Computed values

Crystal & Symmetry & Theory & Result \\
\hline
C$_{5}$H$_{6}$CoO$_{4}$ & P2/c, #13 & r²SCAN+rVV10 & density of states effective mass for electrons 22 m_0; conduction-band effective DOS at 300 K 2.5e+21 cm^-3; gap to the next-higher conduction band in the same spin channel 0.00 eV; hole DOS mass m$_{dh}$ 31 m_0; valence band effective density of states N$_{v}$ at 300 K 4.3e+21 cm^-3; energy offset ΔE to the next same-spin valence band 0.00 eV \\
Na2LiBr3 & C2/m & r²SCAN+rVV10 & density of states effective mass for electrons 0.34 m_0; conduction-band effective DOS at 300 K 4.9e+18 cm^-3; ΔE to next CB 1.36 eV; effective hole mass 2.2 m_0; hole DOS mass m$_{dh}$ 6.3 m_0; valence band effective density of states N$_{v}$ at 300 K 4e+20 cm^-3 \\